Simulation summary

Calculations on an individual Mn atom on the (100) surface of Al with r2SCAN+rVV10 yield an energy change on exchange with a top-layer atom of -0.298 eV.